Simulation summary

According to HSE06-D3(BJ)//r²SCAN+rVV10, the etch step (*O)3Si(OH) + HF(g) + NH3(g) → (*O)3SiF + H2O(g) + NH3(g) (HF replacing OH, with NH3 as the proton's relay) on amorphous SiO₂ with an OH coverage of 4.1 nm⁻² (site with one Si atom initially bonded to four O atoms (1.60, 1.63, 1.64, 1.64 Å), 1.45 nm² surface cell) (remark: not checked against measurements; one patch of a glass that a learned potential made; one site of one small amorphous model; the surface is metastable, as it has a lower form) has a co-adsorption energy of both molecules before reaction (negative if bound) of -1.76 eV, a reaction energy (from the separated reactants to the separated products) of -0.22 eV, a reaction energy (from the separated reactants to the adsorbed products, before desorption) of -1.01 eV and a desorption energy of both gaseous products of 0.79 eV.